Simulation summary

| crystal | space group | case | functional | electron affinity (EA) [eV] |
|---|---|---|---|---|
| potassium iridium sulfide KIrS2 | P-3m1, trigonal | (11-20)-oriented surface, 3.7-Å-thick slab | DFT (r2SCAN) | 2.8 |